- rhombohedral Al2O3 (0001) on Bi2Se3 (0001): r²SCAN+rVV10 work of separation 0.397 J/m², shortest distance across 2.73 Å, interface dipole 0.396 eV
- KCl (100) on SnSe (010) [Cmcm]: r²SCAN+rVV10 work of separation 0.315 J/m², shortest distance across 3.39 Å, interface dipole -0.375 eV
- V2AlC (0001) on Cr2AlC (0001): r²SCAN+rVV10 work of separation 6.91 J/m², shortest distance across 2.66 Å, contact potential 0.267 eV
- NbB (001) on Ru7B3 (11-20): r²SCAN+rVV10 work of separation 5.63 J/m², shortest distance across 1.75 Å, contact potential -1.47 eV